DFT results

Formula & Space group & Method & V/N [Å^3/atom] \\
\hline
C$_3$Nb$_4$P$_3$Zr$_2$ & C2/c & r²SCAN & 14 \\
intermetallic Ba$_2$Ag$_3$In$_4$Ga & P-4m2 & r²SCAN & 27 \\
ordered CaGa$_{0.25}$Al$_{0.75}$ & Pmm2 & r²SCAN & 27 \\
As$_2$NNi$_2$Sr$_2$ & C2/m & r²SCAN & 19 \\
intermetallic PdPt$_5$Zn$_6$ & P2/m & r²SCAN & 14 \\
Cs2Ac2US6 & C2/m & r2SCAN+rVV10 & 36 \\
NaTlLaCl$_5$ (sodium thallium lanthanum chloride) & C2/c & r2SCAN+rVV10 & 32 \\
intermetallic MoRh$_3$Ga$_2$ & P4/mmm & r²SCAN & 14 \\